DFT results

We ran LAK + Landauer transport on the Σ83 (735)[11-2] symmetric tilt grain boundary in CsCl-type RhAl (remark: the same calculation in r2SCAN missed its lab check on pure metals' clean boundaries) and found that its specific resistance is 3.58 fΩ m², its average electron reflection coefficient is 59.3 % and its areal Landauer conductance is 0.1659 ×10¹⁵ S/m².
We ran HSE06 on r2SCAN+rVV10 geometries on Hf0.5Zr0.5O2 in the polar orthorhombic Pca2_1 phase (clamped to the polar phase's (111) plane at +3% biaxial strain, in its own lowest orientation, one quasi-random Hf16Zr16O64 cell) (remark: not checked against measurements) and found that its ΔE vs. polar Pca21 film is 0.0 meV per formula unit.